Simulation summary

At the r2SCAN level, a trivalent silicon defect bonded to three oxygen atoms near the SiO2/Si(001) interface in model 3 (3.6 Å into the amorphous SiO2 from interface 2, total charge +1, reaction: Si-H + H on an anion → bare Si + H2) (remark: one path at one site in one model; only H's modes are counted; the same calculation in HSE06 missed its lab check) shows a zero-point energy correction to the forward activation energy, with hydrogen of -0.149 eV, a zero-point energy correction to the forward activation energy, with deuterium of -0.106 eV, a zero-point energy correction to the reverse barrier for hydrogen of 0.009 eV, a zero-point contribution to the barrier of the back reaction with deuterium of 0.007 eV, a ZPE(final state) − ZPE(initial state), H isotope of -0.159 eV and a zero-point energy correction to the reaction energy, with deuterium of -0.112 eV.